Simulation summary

## InGaZnO4 (amorphous, low density, 5.53 g/cm³), In atom (bonded to 6 O; 3.15 Å from the defect) at interstitial H (charge +1; as a hydroxyl; nearest metals Zn at 2.4 Å, Zn at 2.5 Å, Zn at 2.7 Å, In at 3.1 Å and Ga at 3.4 Å)
r2SCAN results
remark: such values missed their lab check, which had only other elements; a learned potential made the glass; includes a lasting rearrangement of the glass
¹¹⁵In NQCC (C_Q): 152 MHz
η (EFG): 0.65

## a-InGaO (In:Ga = 3:1), In atom (bonded to 5 O; to 6 O without the defect; 2.22 Å from the defect) at an O vacancy (charge +2; the missing O was bonded to 4 In; nearest metals In at 2.0 Å, In at 2.2 Å, In at 2.3 Å, In at 3.0 Å and Ga at 3.2 Å)
r2SCAN results
remark: such values missed their lab check, which had only other elements; a learned potential made the glass
¹¹⁵In NQCC (C_Q): -138 MHz
η (EFG): 0.71

## amorphous In-Ga-Zn oxide (In:Ga:Zn = 2:1:1), In atom (bonded to 6 O at 2.15 to 2.23 Å), defect-free, quenched sample 1
HSE06 on r²SCAN geometries results
remark: such values missed their lab check, which had only other elements; a learned potential made the glass; the sign means little, as η is near 1
¹¹⁵In NQCC (C_Q): -65 MHz

## amorphous phase of In-Ga-Zn-O with 4:2:3 cation stoichiometry, In atom (bonded to 5 O at 2.02 to 2.20 Å), pristine, quenched model 1
r²SCAN with semicore states results
remark: such values missed their lab check, which had only other elements; a learned potential made the glass
¹¹⁵In NQCC (C_Q): -174 MHz

## amorphous phase of In-Ga-Zn-O with 5:1:3 cation stoichiometry, In atom (neighbours O at 2.04, 2.05, 2.05, 2.24 and 2.51 Å; nearest metal Ga at 3.22 Å; 2.28 Å from the defect) at an O vacancy (charge +2; the missing O was bonded to 3 In and 1 Zn; nearest metals In at 2.3 Å, In at 2.7 Å, Zn at 2.7 Å, In at 2.8 Å and In at 3.4 Å)
r2SCAN results
remark: such values missed their lab check, which had only other elements; a learned potential made the glass; includes a lasting rearrangement of the glass
¹¹⁵In NQCC (C_Q): 362 MHz
η (EFG): 0.59

## amorphous phase of In-Ga-Zn-O with 10:1:1 cation stoichiometry, In atom (bonded to 5 O; 3.88 Å from the defect) at an O vacancy (charge 0; the missing O was bonded to 3 In; nearest metals In at 1.3 Å, In at 1.9 Å, In at 2.5 Å, In at 3.6 Å and In at 3.6 Å)
LAK on r²SCAN geometries results
remark: such values missed their lab check, which had only other elements; a learned potential made the glass; includes a lasting rearrangement of the glass
¹¹⁵In NQCC (C_Q): 135 MHz

## glassy In2O3, In atom (bonded to 5 O at 2.08 to 2.29 Å), pristine, quenched model 1
r²SCAN with semicore states results
remark: such values missed their lab check, which had only other elements; a learned potential made the glass; the sign means little, as η is near 1
¹¹⁵In NQCC (C_Q): 121 MHz

## amorphous In-Ga-Zn oxide (In:Ga:Zn = 4:1:1), In atom (bonded to 6 O; to 5 O without the defect; 3.63 Å from the defect) at interstitial H (charge -1; as H on metal; nearest metals In at 1.8 Å, In at 2.5 Å, In at 2.9 Å, Zn at 3.3 Å and Zn at 3.5 Å)
HSE06 on r²SCAN geometries results
remark: such values missed their lab check, which had only other elements; a learned potential made the glass; usually not the lowest form at this charge; includes a lasting rearrangement of the glass
¹¹⁵In NQCC (C_Q): -201 MHz

## amorphous phase of In-Ga-Zn-O with 3:1:1 cation stoichiometry, In atom (bonded to 5 O; 3.35 Å from the defect) at interstitial H (charge +1; as a hydroxyl; nearest metals In at 2.6 Å, In at 2.7 Å, Zn at 2.9 Å, In at 2.9 Å and In at 3.1 Å)
r2SCAN results
remark: such values missed their lab check, which had only other elements; a learned potential made the glass
¹¹⁵In NQCC (C_Q): -315 MHz
η (EFG): 0.87

## amorphous phase of In-Ga-Zn-O with 3:1:2 cation stoichiometry, In atom (with a share of the trapped electrons; neighbours O at 2.16, 2.23, 2.24, 2.31 and 2.34 Å; nearest metal In at 2.96 Å; 2.6 Å from the defect) at interstitial H (charge -1; as a hydroxyl; nearest metals Zn at 2.4 Å, Zn at 2.4 Å, In at 2.6 Å, In at 2.7 Å and In at 2.9 Å)
LAK on r²SCAN geometries results
remark: such values missed their lab check, which had only other elements; a learned potential made the glass; the structure isn't a minimum in HSE06; it may ionize in a larger cell; metals trap two of the electrons, and in HSE06 such forms are almost never as stable as charge +1; includes a lasting rearrangement of the glass
¹¹⁵In NQCC (C_Q): -94 MHz
η (EFG): 0.88

## a-InZnO (In:Zn = 1:3), In atom (bonded to 5 O; 2.57 Å from the defect) at interstitial H (charge -1; as a hydroxyl; nearest metals Zn at 2.4 Å, Zn at 2.4 Å, In at 2.5 Å, In at 2.6 Å and Zn at 3.4 Å)
r2SCAN results
remark: such values missed their lab check, which had only other elements; a learned potential made the glass; it may ionize in a larger cell; metals trap two of the electrons, and in HSE06 such forms are almost never as stable as charge +1
¹¹⁵In NQCC (C_Q): 275 MHz
η (EFG): 0.29